formula, symmetry, case, observed, theory, remark, result
CoH4K2O10Se2, "P-1, no. 2", with the lattice vectors of K2H4CoS2O10, -, HSE06 hybrid DFT, -, largest local magnetic moment (spin contribution) 2.716 μ_B; median energy of optical transitions 14.43 eV
CdMnSSe, Pmm2, spins alternating (010) planes, -, SCAN+rVV10, -, largest local magnetic moment (spin contribution) 4.300 μ_B
ClHoS, "Pmmn, no. 59", 8 GPa, -, r2SCANh, -, largest local magnetic moment (spin contribution) 3.929 μ_B
rutile VO2, P42/mnm, +1.12% shear strain between [110] and [001], -, HSE12s, "doubtful: the cells may be in different spin or electronic states, so their differences needn't come from the stated change", largest local magnetic moment (spin contribution) 0.911 μ_B
Fe2Ga2S5, "P-3m1, no. 164", -, -, r2SCAN+rVV10, not the ground state, largest local magnetic moment (spin contribution) 3.562 μ_B
NiO, R3m, -, NiO (Fm-3m): ordered moment 1.93 μB (for Ni), PBEsol+SOC, -, largest local magnetic moment (spin contribution) 1.395 μ_B; largest single-atom μ_orb (magnitude) 0.114 μ_B
Na3CrH6, C2/m, -, -, r2SCAN meta-GGA, -, largest local magnetic moment (spin contribution) 2.724 μ_B
Cu2ZnVS4, I-42m, -, -, HSE06 hybrid DFT, -, largest local magnetic moment (spin contribution) 1.193 μ_B
MnO3Zr, "R3c, no. 161", -0.75% (0001) biaxial strain, -, DFT-LDA, -, largest local magnetic moment (spin contribution) 4.614 μ_B
NiGaF6, R-3, spins ferromagnetic, -, HSE06 hybrid DFT, -, largest local magnetic moment (spin contribution) 0.891 μ_B
SSe5Ti2V, "P3m1, no. 156", -, -, HSE06+D3(BJ), "doubtful: the run may have ended in a false, metastable or unconverged electronic or spin state", largest local magnetic moment (spin contribution) 1.357 μ_B
MnS6F2, C2/m, spins alternating (001) planes, -, BEEF-vdW, -, largest local magnetic moment (spin contribution) 4.493 μ_B